{"compound": "AuRbCsCl", "space_group": "R3m, No. 160", "system": "strontium-on-rubidium substitution, 1 in 7", "method": "r2SCAN meta-GGA", "lattice constant a [Å]": 4.806, "lattice constant c [Å]": 24.72, "mean distance from the doped site to its 6 nearest neighbours [Å]": 3.052, "change in volume per atom [%]": -2.204}
{"compound": "wurtzite InAs", "space_group": "P63mc", "system": "Pd substituting for In, 25% Pd", "method": "r2SCAN meta-GGA", "lattice constant a [Å]": 4.282, "lattice constant c [Å]": 6.711, "mean distance from the doped site to its 4 nearest neighbours [Å]": 2.469, "change in volume per atom [%]": -6.473}
{"compound": "NiCo2S4", "space_group": "Fd-3m", "method": "r2SCAN meta-GGA", "lattice constant a [Å]": 9.294, "measured": "a = 9.384 Å (spinel)"}
{"compound": "CoMo6", "space_group": "I4/mmm, No. 139", "method": "r2SCAN meta-GGA", "lattice constant a [Å]": 3.144, "lattice constant c [Å]": 21.37, "density [g/cm³]": 9.978, "mean distance to the nearest neighbour [Å]": 2.681, "mean distance from Mo to its 8 nearest neighbours [Å]": 2.705}
{"compound": "Co5Pt3Ni6", "space_group": "P3m1", "system": "Zn substituting for Ni (site 1 of 6), 16.7% Zn", "method": "GGA-PBEsol", "lattice constant a [Å]": 2.593, "lattice constant c [Å]": 28.51, "mean distance from the doped site to its 12 nearest neighbours [Å]": 2.586, "change in volume per atom [%]": 1.189}
{"compound": "Ca2Al2O5", "space_group": "Ima2", "system": "Be substituting for Al (4-fold site), 1 in 8", "method": "GGA-PBEsol", "lattice constant a [Å]": 14.20, "lattice constant b [Å]": 5.416, "lattice constant c [Å]": 5.177, "mean distance from the doped site to its 4 nearest neighbours [Å]": 1.692, "change in volume per atom [%]": -1.532}
{"compound": "Ga3In3As2Sb4", "space_group": "P3m1, No. 156", "system": "aluminum-on-indium substitution (site 1 of 3), 1 in 9", "method": "r2SCAN meta-GGA", "lattice constant a [Å]": 4.349, "lattice constant c [Å]": 21.62, "mean distance from the doped site to its 4 nearest neighbours [Å]": 2.640, "change in volume per atom [%]": -1.105}
{"compound": "Al4Co3Mn", "space_group": "P4/mmm, No. 123", "method": "r2SCAN meta-GGA", "remark": "doubtful", "lattice constant a [Å]": 2.858, "lattice constant c [Å]": 11.62}
{"compound": "SiGe2N4", "space_group": "P21/m, No. 11", "method": "r2SCAN meta-GGA", "lattice constant a [Å]": 7.876, "lattice constant b [Å]": 3.020, "lattice constant c [Å]": 7.900}
{"compound": "clinopyroxene magnesium metagermanate", "system": "molybdenum-on-germanium substitution, 1 in 8", "method": "HSE06 hybrid DFT", "lattice constant a [Å]": 9.645, "lattice constant b [Å]": 8.996, "lattice constant c [Å]": 5.196, "mean distance from the doped site to its 4 nearest neighbours [Å]": 1.907, "change in volume per atom [%]": 1.295}
{"compound": "Ru3Sc4Si", "space_group": "P4/mmm, No. 123", "method": "r2SCAN meta-GGA", "lattice constant a [Å]": 3.261, "lattice constant c [Å]": 12.49}
{"compound": "Ti5Te4", "space_group": "I4/m", "system": "Ta substituting for Ti (12-fold site), 1 in 15", "method": "r2SCAN meta-GGA", "lattice constant a [Å]": 10.21, "lattice constant c [Å]": 3.748, "mean distance from the doped site to its 12 nearest neighbours [Å]": 2.924, "change in volume per atom [%]": 0.049}